formula, functional, remark, Gibbs energy change on reaction at 700 K and 1 bar [kJ/mol]
gas-phase reaction Sc(SiH3)3 → Sc(SiH3)2 + SiH3, ωB97M-V//PBE0-D3(BJ), "not checked against measurements; unsure, as CCSD(T) disagrees", 97